Rb₂VSeCl₅ (I4mm) was studied in r²SCANh, where its calculated energy band gap equals 1.71 eV.

Within PBEsol, GdGa₂ (P6/mmm) (under uniaxial strain of +3% in the [11̄00] direction, other dimensions fixed) is found to have a calculated energy band gap of 0.00 eV.

MnPdPtNi (Pmmm) (on the lattice of MnCoPtNi) was studied in vdW-DF2, where its calculated energy band gap equals 0.00 eV.

As measured, unstrained SiSe2 (phase not stated) has a band gap of 2.4 eV. silicon(IV) selenide (SiSe₂) (P3̄m1) (in the unit cell of SiS₂) was studied in LDA, where its calculated energy band gap equals 0.00 eV.

Li₄CdN₂ (C2/m) ((0001) biaxial strain, ε = +1.2%) was studied in HSE06, where its calculated energy band gap equals 1.51 eV.

Within HSE06, Co₆GaAl₅ (Cmmm) is found to have a calculated energy band gap of 0.00 eV.

Within HSE06, BaP₂HfO₆ (R3̄m) (in the unit cell of BaB₂HfO₆) (remark: doubtful: a control may not isolate what it is meant to, or may not be quite as described) is found to have a calculated energy band gap of 4.60 eV.

Within HSEsol, MoF5 (C2/m) is found to have a calculated energy band gap of 1.92 eV.

Within r2SCAN, K2N2Cl (C2/m) (+1.5% uniaxial strain along [100]) is found to have a calculated energy band gap of 0.00 eV.

C28H22O2S4 (P21/c) was studied in HSE06+D3(BJ) (remark: doubtful: the cell isn't fully relaxed), where its calculated energy band gap equals 1.81 eV.

Within LDA, PbTaNO₂ (P4/mmm) is found to have a calculated energy band gap of 0.31 eV.

MgScAlHfO6 (R3) (on the lattice of MgAlGaHfO6) was studied in HSE06, where its calculated energy band gap equals 6.52 eV.

Within HISS, CoPt₂Ni₈ (C2/m) ((010) biaxial strain, ε = -0.5%) is found to have a calculated energy band gap of 0.00 eV.

Ga₂Sb₂Te₅Se (P1) (in the unit cell of Ga₂Al₂Te₅Se) was studied in HSE06, where its calculated energy band gap equals 0.74 eV.

Within vdW-DF, AlBr2I (C2/m) is found to have a calculated energy band gap of 2.75 eV.

Within WC, Sn₅CdTe₆ (C2/m) (under uniaxial strain of +3% in the [010] direction, other dimensions fixed) is found to have a calculated energy band gap of 0.00 eV.